Mo3Al2Si4 (space group C2), (001) surface, slab: large / BEEF-vdW, on RPBE's structures / BEEF-vdW adsorption energy of H₂O -0.58 eV / BEEF-vdW adsorption energy of NH₃ -1.01 eV / E_ads(H₂O) − E_ads(NH₃) (BEEF-vdW) 0.431 eV